Calculated properties

[r2SCAN+rVV10 shifted to the HSE06 gap] C38H36 [P-1]: direct absorption coefficient at 589 nm = 0.00 per μm, ideal solar cell efficiency for a 0.5 μm thick absorber with direct absorption only = 6.9 %
[r2SCAN+rVV10 shifted to the HSE06 gap] Zr2At3Br3 [P-62m]: direct absorption coefficient at 589 nm = 19 per μm
[r2SCAN+rVV10 shifted to the HSE06 gap] HgICl2 [P-1]: direct absorption coefficient at 589 nm = 9.0 per μm, ideal solar cell efficiency for a 0.5 μm thick absorber with direct absorption only = 20.7 %
[r2SCAN shifted to the HSE06 gap] BaAgAuF6 [C2]: direct absorption coefficient at 589 nm = 13 per μm
[r2SCAN shifted to the HSE06 gap] Sr3CdIrO6 [R-3c]: direct absorption coefficient at 589 nm = 10 per μm
[r2SCAN shifted to the HSE06 gap] Hg2Ta2F11 [C2/c]: direct absorption coefficient at 589 nm = 19 per μm
[r2SCAN+rVV10 shifted to the HSE06 gap] Cs3Nb2AsSe11 [Cc]: direct absorption coefficient at 589 nm = 9.8 per μm
[r2SCAN+rVV10 shifted to the HSE06 gap] Fr2AgAuCl6 [I4/mmm]: direct absorption coefficient at 589 nm = 44 per μm
[r2SCAN+rVV10 shifted to the HSE06 gap] Cs2TiTeSe2 [Cmcm]: direct absorption coefficient at 589 nm = 8.9 per μm
[r2SCAN+U shifted to the HSE06 gap] BaYFe4O7 [C2]: direct absorption coefficient at 589 nm = 4.6 per μm
[r2SCAN+rVV10 shifted to the HSE06 gap] C26H10N4S4 [P-1]: direct absorption coefficient at 589 nm = 30 per μm
[r2SCAN+rVV10 shifted to the HSE06 gap] (C6H6O2)(C10H2N4) [P-1]: direct absorption coefficient at 589 nm = 5.1 per μm
[r2SCAN shifted to the HSE06 gap] LiSr3TcO6 [R-3c]: direct absorption coefficient at 589 nm = 17 per μm
[r2SCAN shifted to the HSE06 gap] La3AsO3 [C2/m]: direct absorption coefficient at 589 nm = 7.0 per μm
[r2SCAN+rVV10 shifted to the HSE06 gap] C12H6O4S4 [P2_1/c]: direct absorption coefficient at 589 nm = 14 per μm
[r2SCAN shifted to the HSE06 gap] Ba4AlIr2O10 [Cmc21]: direct absorption coefficient at 589 nm = 8.9 per μm
[r2SCAN+rVV10 shifted to the HSE06 gap] Cs2NiMoSe4 [Fddd]: direct absorption coefficient at 589 nm = 15 per μm
[r2SCAN+rVV10 shifted to the HSE06 gap] Tl3YNp2Te6 [C2/m]: direct absorption coefficient at 589 nm = 7.4 per μm
[r2SCAN+U shifted to the HSE06 gap] Cr2RhWO8 [Cmmm]: direct absorption coefficient at 589 nm = 15 per μm
[r2SCAN+U shifted to the HSE06 gap] SrGaWO5 [C2/c]: direct absorption coefficient at 589 nm = 4.9 per μm